Calculated properties

| compound | space group | system | method | remark | result |
|---|---|---|---|---|---|
| monoclinic ZrO₂ | P2₁/c | Ga on the Zr site, charge 0, spin 1/2, about C1 symmetry, nucleus: Zr with 7 O at 2.03 to 2.28 Å, 2.28 Å from the atom with the most spin | hybrid DFT (HSE06) | a lower, rearranged state exists; the sign means little, as η is near 1 | quadrupole coupling eQVzz/h of ⁹¹Zr -27.6 MHz; field-gradient asymmetry η 0.92 |
| ordered Hf₀.₅Zr₀.₅O₂ | Pc | Cr on the Hf site, polar orthorhombic phase, Hf and Zr in alternate (001) planes, charge 0, spin 1, about C1 symmetry, nucleus: Zr with 7 O at 2.04 to 2.33 Å, 3.34 Å from the atom with the most spin | DD-PBE0 on HSE06 geometries | not checked against measurements | quadrupole coupling eQVzz/h of ⁹¹Zr 22.0 MHz |